First-principles data

Task: estimate the HSE06+D3 result for LiZn₄AsSe₃ in P6₃mc.
Answer: computed electronic band gap 2.04 eV

Task: estimate the r2SCAN result for Zn₂InO₂(BO₃) in Pbam.
Answer: E_form -1.96 eV/atom